First-principles data

monoclinic HfO2, V_{Hf}, total spin moment of 1 μB in the +1 charge state and 0 μB in the 0 charge state; r2SCAN meta-GGA (remark: the same atoms are lower as another defect); configuration-coordinate difference ΔQ between the q = +1 and q = 0 equilibrium geometries: 2.80 amu^½ Å; largest single-atom relaxation between charge states +1 and 0: 0.15 Å
Si, V_{Si}-In_{Si}, total spin moment of 1 μB in the 0 charge state and 2 μB in the -1 charge state; HISS (remark: it has rearranged away from the named sites; the spin is unsure); configuration-coordinate difference ΔQ between the q = 0 and q = -1 equilibrium geometries: 2.15 amu^½ Å; largest single-atom relaxation between charge states 0 and -1: 0.19 Å